Computed values

Crystal	Space group	Theory	DOS at EF [per eV per atom]
Ti3Pd4Sn	Pmma, No. 51	r²SCAN	0.82
Ca3PtBi2	Pnma	r2SCAN+rVV10	0.032